Computed values

1. model 2 of an amorphous SiO2 film on amorphous InGaZnO4, O vacancy with 2 N in place of 2 O beside it (charge 0; 2.6 Å into the amorphous InGaZnO4 from the interface; nearest its centre are Ga at 1.0 Å, N at 1.1 Å and N at 2.0 Å) in a stack: PBEsol on HSE06 geometries (remark: atoms' shifts narrowly missed their lab check; one small model of the interface; includes a wider rearrangement of the stack; atoms move off their sites) initial-state O 1s binding energy shift due to the defect, for a single atom 2.8 Å from the defect centre -0.80 eV, initial-state In 3d binding energy shift due to the defect, for a single atom 2.8 Å from the defect centre -0.66 eV, initial-state Zn 2p binding energy shift due to the defect, for a single atom 2.8 Å from the defect centre -0.06 eV, initial-state O 1s binding energy shift due to the defect, for a single atom 2.9 Å from the defect centre -0.05 eV, initial-state O 1s binding energy shift due to the defect, for a single atom 3.2 Å from the defect centre -0.50 eV, initial-state contribution to the defect-induced O 1s binding-energy shift ΔE_B of an individual atom 3.5 Å from the defect center (algebraically lower of 2 distinct shifts at that distance) -0.83 eV
2. HfO2 on Si(001) with an interfacial SiO2 layer, O vacancy (charge 0; 0.9 Å into the amorphous SiO2 from the SiO2/HfO2 interface nearest the channel's upper face; nearest its centre are O at 2.4 Å, Hf at 2.5 Å and O at 2.5 Å) in a stack: PBEsol on HSE06 geometries (remark: atoms' shifts narrowly missed their lab check; one small model of the interface; includes a wider rearrangement of the stack; its carriers may lie in a trap of the stack's own; atoms move off their sites; a lower structure may be missing) defect-induced O 1s core-level binding energy shift (initial-state approximation, single atom at 3.2 Å from the defect centre, highest-valued of 3 groups there) 0.31 eV, initial-state O 1s binding energy shift due to the defect, for a single atom 3.4 Å from the defect centre 0.11 eV, initial-state Si 2p binding energy shift due to the defect, for a single atom 3.4 Å from the defect centre -0.01 eV, initial-state contribution to the defect-induced Si 2p binding-energy shift ΔE_B of an individual atom 3.6 Å from the defect center (algebraically lower of 2 distinct shifts at that distance) 0.03 eV, defect-induced Si 2p BE shift without final-state effects (one atom 3.6 Å from the defect center, higher signed value of the 2 site types there) 0.16 eV
3. nitrided SiO2 on the polar faces of 4H-SiC, O vacancy (charge +2; 3.9 Å into the amorphous SiO2 from the interface at the Si face (0001) of 4H-SiC; nearest its centre are O at 2.3 Å, Si at 2.3 Å and Si at 2.5 Å) in a stack: PBEsol on HSE06 geometries (remark: atoms' shifts narrowly missed their lab check; one small model of the interface) initial-state O 1s binding energy shift due to the defect, for a single atom 2.3 Å from the defect centre 1.60 eV, initial-state Si 2p binding energy shift due to the defect, for a single atom 2.3 Å from the defect centre 2.48 eV, initial-state Si 2p binding energy shift due to the defect, for a single atom 2.5 Å from the defect centre 1.47 eV, initial-state O 1s binding energy shift due to the defect, for a single atom 2.6 Å from the defect centre 2.46 eV, initial-state contribution to the defect-induced O 1s binding-energy shift ΔE_B of an individual atom 2.8 Å from the defect center (algebraically lower of 2 distinct shifts at that distance) 1.66 eV, defect-induced O 1s BE shift without final-state effects (one atom 2.8 Å from the defect center, higher signed value of the 2 site types there) 2.48 eV